First-principles data

Formula  Symmetry  Functional  Remark  Mixing energy relative to CsKO8Cl2 and CsKO8Br2 in the R-3m structure [meV atom⁻¹]
BrClCsKO8  #160  WC  doubtful: it includes the strain energy of another functional's geometry  1.226